Simulation summary

GGA-PBEsol run on SrSc3Zn2 (space group P4/mmm) finished: average DOS within approximately ±0.2 eV of the Fermi level = 1.356 states/eV per atom, Drude plasma energy ħω_p averaged over directions = 2.783 eV, ħω_p,ab = 3.057 eV, (ρλ)_avg over directions = 14.83 10⁻¹⁶ Ω m², bulk resistivity × MFP, basal plane = 11.98 10⁻¹⁶ Ω m², ρ × λ parallel to the c axis = 28.33 10⁻¹⁶ Ω m²
PET-OMat-S (machine-learned potential) run on In3PAsSb (space group Cm) finished: Voigt–Reuss–Hill shear modulus = 24.34 GPa, VRH-averaged elastic modulus E = 62.13 GPa, Poisson's ratio from the Hill-averaged bulk and shear moduli = 0.276, estimated Vickers hardness (empirical correlation) = 3.675 GPa, longitudinal acoustic velocity (polycrystalline average) = 3.905 km/s, polycrystalline transverse sound velocity = 2.171 km/s
optB86b-vdW run on orthorhombic Ca₂FeO₃ (space group Immm) finished: magnetization M = 0.38 μB/atom
r²SCAN run on tetragonal BaCdIn₃ (space group I4̄m2) finished: average DOS within approximately ±0.2 eV of the Fermi level = 0.310 states/eV per atom, Voigt–Reuss–Hill shear modulus = 21.62 GPa, VRH-averaged elastic modulus E = 55.17 GPa, elastic stiffness constant C11 = 66.14 GPa, elastic stiffness constant C12 = 22.94 GPa, elastic stiffness constant C13 = 29.77 GPa
HSE run on RbAg2AuS2 (space group C2/m), +1.6% biaxial strain in the (010) plane finished: computed energy gap = 2.59 eV
r²SCAN run on hexagonal lanthanum mononitride (LaN) (space group P6₃/mmc) finished: theoretical density = 5.900 g/cm^3, average nearest-neighbor distance ⟨dNN⟩ = 2.481 Å, a-axis lattice constant = 4.298 Å, lattice parameter c = 5.381 Å, average of the 5 shortest interatomic distances from the La site = 2.565 Å; vs measured: LaN (cubic, Fm-3m): density = 6.73 g/cm³ (298 K)
r²SCAN run on NiCu2 (space group P-3m1), +1.5% uniaxial strain along [11-20] finished: a-axis lattice constant = 2.490 Å, lattice parameter c = 6.126 Å, theoretical density = 9.280 g/cm^3, average nearest-neighbor distance ⟨dNN⟩ = 2.486 Å, minimum first-shell distance around Ni = 2.486 Å, maximum distance from Ni to its first-shell neighbors = 2.530 Å
HSE06+D3(BJ) run on ScOCl (space group Pmmn) finished: computed Eg^dir = 6.013 eV
GGA-PBEsol run on triclinic K₂Al₂SeS₃ (space group P1) finished: heat of formation = -1.23 eV atom⁻¹
MACE-MPA-0 (machine-learned potential) run on karelianite (vanadium trioxide), (101̄0) plane strained biaxially by -3% (remark: without LO-TO splitting) finished: highest Γ-point phonon frequency = 677 cm^-1
AM05 run on cubic LiTiRuP (space group F4̄3m) finished: mh* (harmonic average over directions) = 0.811 m0
r²SCAN run on orthorhombic ZrRuNiZn (space group Pmmm) finished: resistivity ρ at 300 K = 15.1 uOhm cm
HSE06+D3(BJ) run on LiSe8 (space group C2/m) finished: heat of formation = -0.03 eV atom⁻¹
SCAN run on LaSb2O4I (space group P4/mmm) finished: mh* (harmonic average over directions) = 0.588 m0
HSE run on Nb2AsP (space group R3m) finished: average DOS within approximately ±0.2 eV of the Fermi level = 0.671 states/eV per atom, average Fermi velocity = 5.346 10⁵ m/s
GGA-PBEsol run on trigonal HfNb₂TaN₄ (space group P3m1) (remark: without LO-TO splitting) finished: highest Γ-point phonon frequency = 662 cm^-1